Simulation summary

CGaTa2 MAX phase
functional: r2SCAN meta-GGA
root-mean-square Fermi velocity: 5.92 10⁵ m/s
plasma frequency along a: 5.76 eV
plasma frequency along b: 5.76 eV
plasma frequency along c: 2.81 eV

ordered AgCd0.5Zn0.5 in #123
functional: r2SCAN meta-GGA
root-mean-square Fermi velocity: 14.43 10⁵ m/s
plasma frequency along a: 8.81 eV
plasma frequency along b: 8.81 eV
plasma frequency along c: 7.86 eV

NRe2 in #162
functional: r2SCAN meta-GGA
root-mean-square Fermi velocity: 5.02 10⁵ m/s
plasma frequency along a: 4.99 eV
plasma frequency along b: 4.99 eV
plasma frequency along c: 5.36 eV

Ge2W in #180
functional: r2SCAN meta-GGA
root-mean-square Fermi velocity: 2.69 10⁵ m/s
plasma frequency along a: 1.72 eV
plasma frequency along b: 1.72 eV
plasma frequency along c: 1.31 eV

AlNbPd2 in #225
functional: r2SCAN meta-GGA
root-mean-square Fermi velocity: 4.29 10⁵ m/s
plasma frequency along a: 4.11 eV
plasma frequency along b: 4.11 eV
plasma frequency along c: 4.11 eV

Ti5Si3N in P63/mcm
functional: r2SCAN meta-GGA
root-mean-square Fermi velocity: 2.82 10⁵ m/s
plasma frequency along a: 2.28 eV
plasma frequency along b: 2.28 eV
plasma frequency along c: 3.07 eV

N4Y3Zr in #65
functional: r2SCAN meta-GGA
root-mean-square Fermi velocity: 9.20 10⁵ m/s
plasma frequency along a: 4.90 eV
plasma frequency along b: 4.67 eV
plasma frequency along c: 5.02 eV

Au2GeP2 in C2/m
functional: r2SCAN meta-GGA
root-mean-square Fermi velocity: 4.71 10⁵ m/s
plasma frequency along a: 2.75 eV
plasma frequency along b: 2.71 eV
plasma frequency along c: 3.13 eV